Q: What does OFR2 give for HfRuCoGa in F-43m?
A: The D(E) averaged from about 0.2 eV below to about 0.2 eV above E_F is 0.121 states/eV per atom.

Q: What does PBEsol give for antiperovskite Mg3NSb (at 4 GPa)?
A: The wavenumber of the lowest-lying optical phonon at the Brillouin zone centre (negative if imaginary) is 167.5 1/cm, the average κ_L at 300 K is 10.21 W m-1 K-1 and the directionally averaged lattice thermal conductivity at 300 K without isotope scattering is 10.54 W m-1 K-1.

Task: estimate the B3LYP result for Mg2Zn2SeTe3 in Cm (at the lattice parameters of Mg2Zn2STe3).
Answer: calculated direct gap E_g,dir 2.654 eV

Q: What does r²SCAN+D3(BJ) give for WVS3Se in P3m1 (+0.5% isotropic strain within the (0001) plane)?
A: The average volume per atom is 18.4 A^3/atom.

Task: estimate the r²SCAN+D4 result for InAl2S3 in C2/m.
Answer: average electron effective mass 0.65 mₑ

Q: What does mBEEF give for In2AlBN4 in Amm2?
A: The average volume per atom is 11.5 A^3/atom.

Q: What does HSE06+D3(BJ) give for NbOBr2I in C2/m?
A: The reciprocal of the direction-averaged inverse hole effective mass is 1.263 mₑ.

Task: estimate the r²SCAN result for TiNbCu in P4/nmm.
Answer: e-ph resistivity at 300 K (I ∥ ab) 21.91 uOhm cm, e-ph resistivity at 300 K (I ∥ c) 55.44 uOhm cm, λ_ep 0.690 and average distance an electron travels between collisions at 300 K 3.156 nm

Task: estimate the SevenNet-l3i5 (machine-learned potential) result for V2Pt3Zn in P4/mmm.
Answer: average volume per atom 14.4 A^3/atom

Task: estimate the PBEsol result for Al5As2Sb3 in Imm2 (remark: doubtful).
Answer: mean high-frequency relative permittivity 11.22 and long-wavelength index of refraction (isotropic average) 3.350

Q: What does PET-MAD-S 1.6 (machine-learned potential) give for CaScZn4 in Pmmm (+2% isotropic strain within the (001) plane) (remark: without LO-TO splitting)?
A: The ω_max(Γ) is 218 1/cm.

Q: What does LDA give for ScAu5 in F-43m?
A: The D(E) averaged from about 0.2 eV below to about 0.2 eV above E_F is 0.559 states/eV per atom.

Q: What does PBEsol give for YPt2Al3 in P6/mmm?
A: The basal-plane ρλ is 13.03 10⁻¹⁶ Ω m², the c-axis resistivity scaling figure of merit (ρ_0λ) is 13.78 10⁻¹⁶ Ω m², the Voigt-Reuss-Hill Poisson ratio ν_VRH is 0.272, the longitudinal wave velocity of the polycrystalline aggregate is 5.189 km/s, the transverse wave speed c_T in a polycrystalline solid is 2.905 km/s and the θ_D from the mean sound velocity is 372.8 K.

Task: estimate the r²SCAN result for Ta2AgAl5 in P4/mmm.
Answer: average volume per atom 16.3 A^3/atom

Q: What does HISS give for Ag2AuIn in P4/mmm?
A: The average volume per atom is 18.4 A^3/atom.

Task: estimate the BLYP result for NiZn2Si in I4/mmm.
Answer: average volume per atom 14.1 A^3/atom

Q: What does SevenNet-l3i5 (machine-learned potential) give for InGaAl4N3P3 in Cm (-3% strain applied along the [100] axis)?
A: The wavenumber of the lowest-lying optical phonon at the Brillouin zone centre (negative if imaginary) is 78.77 1/cm.

Task: estimate the rev-vdW-DF2 result for Ba2SrS3 in P-3m1.
Answer: average electron effective mass 0.43 mₑ

Q: What does r²SCAN+SOC give for Ga3AsSb2 in P3m1 (at 8 GPa)?
A: The average volume per atom is 24.1 A^3/atom.

Task: estimate the LDA result for Al2TeSe4 in I4/m.
Answer: average volume per atom 24.6 A^3/atom

Task: estimate the PET-OMat-S (machine-learned potential) result for HfSnO4 in I41/amd.
Answer: average volume per atom 13.2 A^3/atom

Q: What does r²SCAN+rVV10 give for TaW2MoCo2 in Fmm2?
A: The average volume per atom is 14.1 A^3/atom.

Task: estimate the PBEsol result for RuMoSi4C6 in P3m1.
Answer: average volume per atom 11.0 A^3/atom

Task: estimate the PBEsol result for MgBe2Zn2Se5 in R3m.
Answer: reciprocal of the direction-averaged inverse hole effective mass 0.360 mₑ, VRH shear modulus G 27.60 GPa, Hill Young's modulus E_H 72.48 GPa, C11 106.0 GPa and C12 41.90 GPa